ZrTiNi2 (R-3m) / DFT (r2SCAN) / minimum Ti–Ni interatomic distance 2.47 Å / minimum Zr–Ni interatomic distance 2.65 Å
Na6PbI8 (#225) / r2SCAN+rVV10 / minimum Na–I interatomic distance 3.20 Å / minimum Pb–I interatomic distance 3.23 Å
ZrCoZn5 (#123) / DFT (r2SCAN) / minimum Co–Zn interatomic distance 2.45 Å / NN Zn–Zn separation 2.60 Å / minimum Zr–Zn interatomic distance 2.81 Å
BaAg2In4 (#65) / DFT (r2SCAN) / NN Ag–Ag separation 2.75 Å / minimum Ag–In interatomic distance 2.89 Å / minimum Ba–Ag interatomic distance 3.63 Å
LaCuAuSn2 (#129) / DFT (r2SCAN) / minimum Cu–Sn interatomic distance 2.52 Å / minimum Au–Sn interatomic distance 2.76 Å / minimum La–Sn interatomic distance 3.46 Å
Tm2Co7B3 (#191) / DFT (r2SCAN) / minimum Co–B interatomic distance 2.03 Å / NN Co–Co separation 2.40 Å / minimum Tm–Co interatomic distance 2.85 Å
La6AtO12 (#148) / DFT (r2SCAN) / minimum At–O interatomic distance 2.11 Å / minimum La–O interatomic distance 2.35 Å
VFeZn (#107) / DFT (r2SCAN) / minimum V–Fe interatomic distance 2.51 Å / minimum Fe–Zn interatomic distance 2.60 Å
Sr3Tl5 (#63) / DFT (r2SCAN) / NN Tl–Tl separation 3.15 Å / minimum Sr–Tl interatomic distance 3.37 Å
Mn3Ni5 (#65) / DFT (r2SCAN) / minimum Mn–Ni interatomic distance 2.49 Å
Zr3TaCr8 (#160) / DFT (r2SCAN) / NN Cr–Cr separation 2.46 Å / minimum Zr–Cr interatomic distance 2.89 Å / minimum Ta–Cr interatomic distance 2.90 Å
Fe7Co (#166) / DFT (r2SCAN) / minimum Fe–Co interatomic distance 2.44 Å / NN Fe–Fe separation 2.45 Å
SrNi4P6 (#15) / DFT (r2SCAN) / minimum Ni–P interatomic distance 2.18 Å / NN P–P separation 2.20 Å / minimum Sr–Ni interatomic distance 2.70 Å
Ba2BiAs2 (Cmmm) / r2SCAN+rVV10 / NN As–As separation 2.64 Å / minimum Bi–As interatomic distance 3.07 Å / minimum Ba–As interatomic distance 3.31 Å
C13H24ClNO (P-1) / r2SCAN+rVV10 / minimum H–O interatomic distance 0.98 Å / minimum C–H interatomic distance 1.08 Å / NN C–C separation 1.39 Å / minimum C–N interatomic distance 1.51 Å / minimum H–Cl interatomic distance 2.17 Å
LaGe (#62) / DFT (r2SCAN) / NN Ge–Ge separation 2.68 Å / minimum La–Ge interatomic distance 3.18 Å
NiAuGa (#12) / DFT (r2SCAN) / minimum Ni–Ga interatomic distance 2.43 Å / minimum Au–Ga interatomic distance 2.60 Å
BaZnV2O7 (P21/c) / DFT (r2SCAN) / minimum V–O interatomic distance 1.65 Å / minimum Zn–O interatomic distance 1.96 Å / minimum Ba–O interatomic distance 2.72 Å
RbAc2IrO6(O2) (#10) / DFT (r2SCAN) / NN O–O separation 1.46 Å / minimum Ir–O interatomic distance 1.90 Å / minimum Ac–O interatomic distance 2.58 Å / minimum Rb–O interatomic distance 2.81 Å
BaAg2BiAs (#129) / r2SCAN+rVV10 / minimum Ag–As interatomic distance 2.55 Å / minimum Ag–Bi interatomic distance 2.98 Å / minimum Ba–Ag interatomic distance 3.48 Å
Y2NiPtBi2 (#6) / DFT (r2SCAN) / minimum Ni–Bi interatomic distance 2.76 Å / minimum Y–Ni interatomic distance 2.81 Å / minimum Y–Pt interatomic distance 2.85 Å / minimum Pt–Bi interatomic distance 2.86 Å
Y5Mg4Ag (#123) / DFT (r2SCAN) / minimum Y–Ag interatomic distance 3.17 Å / minimum Y–Mg interatomic distance 3.27 Å
PdAg3Zn6 (P21/m) / DFT (r2SCAN) / minimum Pd–Zn interatomic distance 2.61 Å / NN Zn–Zn separation 2.66 Å / minimum Ag–Zn interatomic distance 2.69 Å
CsCoAsCl6 (#5) / r2SCAN+U+rVV10 / minimum Co–Cl interatomic distance 2.45 Å / minimum As–Cl interatomic distance 2.50 Å / minimum Cs–Cl interatomic distance 3.41 Å
BaSrH2Cl2 (#99) / DFT (r2SCAN) / minimum Sr–H interatomic distance 2.54 Å / minimum Ba–H interatomic distance 2.62 Å / minimum Sr–Cl interatomic distance 3.09 Å
Na3Ba2SrBiSb2 (#38) / r2SCAN+rVV10 / minimum Na–Bi interatomic distance 3.21 Å / minimum Na–Sb interatomic distance 3.22 Å / minimum Sr–Bi interatomic distance 3.48 Å / minimum Ba–Sb interatomic distance 3.58 Å
SrLa6Te8 (#225) / r2SCAN+rVV10 / minimum La–Te interatomic distance 3.23 Å / minimum Sr–Te interatomic distance 3.30 Å
Cs4AgAuAs2 (#12) / r2SCAN+rVV10 / minimum Au–As interatomic distance 2.50 Å / minimum Ag–As interatomic distance 2.53 Å / minimum Cs–As interatomic distance 3.70 Å
Sc2Zr2SbAs (#107) / DFT (r2SCAN) / minimum Sc–As interatomic distance 2.79 Å / NN Zr–Zr separation 2.87 Å / minimum Sc–Sb interatomic distance 2.90 Å
C24H18CuN8O2 (#2) / r2SCAN+rVV10 / minimum C–H interatomic distance 1.08 Å / NN N–N separation 1.16 Å / minimum C–O interatomic distance 1.23 Å / minimum C–N interatomic distance 1.34 Å / NN C–C separation 1.38 Å / minimum Cu–N interatomic distance 1.99 Å
LaCuAuSi2 (I-4m2) / DFT (r2SCAN) / NN Si–Si separation 2.40 Å / minimum Au–Si interatomic distance 2.51 Å / minimum Cu–Si interatomic distance 2.51 Å / minimum La–Si interatomic distance 3.23 Å
Ti2MoSi2 (#127) / DFT (r2SCAN) / NN Si–Si separation 2.37 Å / minimum Ti–Si interatomic distance 2.53 Å / minimum Mo–Si interatomic distance 2.56 Å